Computed values

the third transition state in the aqueous cleavage of the Si-Si bond of SiF-Si across the dimer of a nine-atom cage cut from Si(100) and capped with H (a cluster model of silicon) by HF2⁻, 3 further explicit waters, etchant at 1 mol/L, associative path; at this point: Si-O forms and 2 H transfers; B3LYP-D4/C-PCM; silicon–silicon separation along the bond to the leaving group: 4.685 Å; modulus of the imaginary frequency ω_i: 945 cm^-1; incipient Si–O bond length: 2.769 Å; bond angle between the attacking and departing groups: 39 °
second intermediate in the aqueous cleavage of the Si-Si bond of Si(SiH3)F2-SiH3 (a cluster model of silicon) by NH3, 3 further explicit waters, etchant at 1 mol/L, associative path; at this point: with the bond broken and a new group on the center; B3LYP-D4/C-PCM; silicon–silicon separation along the bond to the leaving group: 5.380 Å
second transition state in the aqueous cleavage of the Si-Si bond of SiH(GeH3)2-SiH3 (a cluster model of SiGe) by OH⁻, 3 further explicit waters, etchant at 1 mol/L, associative path; at this point: Si-Si breaks; B3LYP-D4/C-PCM; silicon–silicon separation along the bond to the leaving group: 3.001 Å; modulus of the imaginary frequency ω_i: 117 cm^-1
gaseous Si2⁺, quartet, cation of: disilicon; ωB97X-D3(BJ); Si-Si internuclear distance: 2.242 Å
the second transition state in the aqueous oxidation of the Si-Si bond of SiH2(OH)-SiH(SiH3)2 (a cluster model of silicon) by HO2⁻, 3 further explicit waters, etchant at 1 mol/L, multistep oxidation; at this point: Si-O forms, Si-Si breaks, O-O breaks and H transfer; B3LYP-D4/C-PCM; silicon–silicon separation along the bond to the leaving group: 2.517 Å; modulus of the imaginary frequency ω_i: 235 cm^-1
the gas-phase oxidative addition RhCp(CO) + Si2H6 → Rh(SiH3)2Cp(CO); ωB97X-D3(BJ); product-state d_Si–Si of the scissile bond after cleavage: 2.98 Å; Mayer bond order of the broken Si–Si bond in the product: 0.12; Rh-Si distance (shorter new bond in the product): 2.32 Å; Rh-Si Mayer bond order (shorter new bond in the product): 0.85; Rh-Si distance (longer new bond in the product): 2.33 Å; Rh-Si Mayer bond order (longer new bond in the product): 0.84
first intermediate in the aqueous cleavage of the Si-Si bond of SiH2F-SiH3 (a cluster model of silicon) by HF2⁻, 3 further explicit waters, etchant at 1 mol/L, associative path; at this point: adduct; B3LYP-D4/C-PCM; silicon–silicon separation along the bond to the leaving group: 2.357 Å
second intermediate in the aqueous cleavage of the Si-Si bond of SiH2F-SiH3 (a cluster model of silicon) by OH⁻, 3 further explicit waters, etchant at 1 mol/L, associative path; at this point: with the bond broken and a new group on the center; B3LYP-D4/C-PCM; silicon–silicon separation along the bond to the leaving group: 4.159 Å; length of the new Si-O bond: 1.622 Å; entering group–reaction centre–leaving group bond angle: 43 °
second transition state in the aqueous oxidation of the Si-Si bond of SiH2(SiH3)-SiH3 (a cluster model of silicon) by H2O2 with NH3, 3 further explicit waters, etchant at 1 mol/L, its parts already together, multistep oxidation; at this point: Si-O forms, Si-Si breaks and O-O breaks; B3LYP-D4/C-PCM; silicon–silicon separation along the bond to the leaving group: 2.460 Å; modulus of the imaginary frequency ω_i: 456 cm^-1
first intermediate in the aqueous cleavage of the Si-Si bond of Si(SiH3)2F-SiH3 (a cluster model of silicon) by F⁻, 3 further explicit waters, etchant at 1 mol/L, associative path; at this point: adduct; B3LYP-D4/C-PCM; silicon–silicon separation along the bond to the leaving group: 2.348 Å
intermediate in the aqueous oxidation of the Si-Si bond of Si(OSiH3)(SiH3)(OH)-SiH3 (a cluster model of silicon with oxygen) by HO2⁻, 3 further explicit waters, etchant at 1 mol/L, multistep oxidation; at this point: adduct; B3LYP-D4/C-PCM; silicon–silicon separation along the bond to the leaving group: 2.359 Å
second transition state in the aqueous cleavage of the Si-Si bond of SiH2(OH)-SiH2BH3⁻ (a cluster model of boron-doped silicon) by F⁻, 3 further explicit waters, etchant at 1 mol/L, associative path; at this point: Si-Si breaks and 2 H transfers; B3LYP-D4/C-PCM (remark: continuum solvation is poor at so high a charge); silicon–silicon separation along the bond to the leaving group: 3.547 Å; modulus of the imaginary frequency ω_i: 398 cm^-1